DFT results

Formula & Space group & System & experiment & Functional & Remark & Result \\
\hline
ZrSnSe4 & - & sheet, +0.5% uniaxial strain in its plane, at right angles to a shortest lattice vector & - & GGA-PBE & - & WF 5.82 eV \\
Ga2AlAs2Sb & Cm & - & - & GGA-PBE & - & shortest Ga–X distance (X in the first shell) 2.496 Å; distance from gallium to the furthest atom in its first coordination sphere 2.673 Å \\
FeCoB & Ima2, No. 46 & +1.5% (001) biaxial strain & - & LDA & - & spin polarization near the Fermi level -31.07 %; largest atomic spin magnetic moment 1.773 μB; total energy per atom referenced to zero strain 5.333 meV/atom; average in-plane stress (tensile positive) 6.827 GPa \\
SrZrO3 & P4mm & - & SrZrO3 (Pnma): formation enthalpy = -1778.2 kJ/mol (298 K) & PW91 & doubtful: it includes the strain energy of another functional's geometry & E_form -3.37 eV atom⁻¹ \\
zinc(II) oxide & P42/mnm, No. 136 & -0.5% (001) biaxial strain & unstrained ZnO (hexagonal, P63mc): band gap = 3.3 eV & PW91 & - & computed electronic band gap 1.00 eV \\
In2Ga2Sb3P & R3m, No. 160 & [11-20] axis strained uniaxially by +3% & - & LDA & doubtful: it includes the strain energy of another functional's geometry & total energy per atom referenced to zero strain 10.52 meV/atom \\
Ni3Te2 & P21/m, No. 11 & +1% (001) biaxial strain & - & WC & - & density of states within about 0.2 eV of the Fermi energy 0.817 states/eV per atom \\
CuSb2GaTe5 & P3m1, No. 156 & +3.6% (0001) biaxial strain & - & rSCAN & - & density of states within about 0.2 eV of the Fermi energy 0.294 states/eV per atom \\